{"compound": "Ba2MgAl2As4", "space_group": "C2/m", "method": "r²SCAN", "m_h* (harmonic average over directions) [m_0]": 0.503}
{"compound": "Rb3Sc3TeSe5", "space_group": "Cm", "method": "r²SCAN", "m_h* (harmonic average over directions) [m_0]": 0.414, "highest phonon frequency at q = 0 for the cell used in the calculation [cm⁻¹]": 267.8, "ΔE_mix vs. R-3m RbScTe2 and R-3m RbScSe2 [meV atom⁻¹]": 10.69}
{"compound": "TlIn4I5", "space_group": "Immm", "method": "DFT-LDA", "remark": "doubtful", "m_h* (harmonic average over directions) [m_0]": 0.193}
{"compound": "Zn2Ge2P3As", "space_group": "C2", "method": "r2SCAN+SOC", "m_h* (harmonic average over directions) [m_0]": 0.201}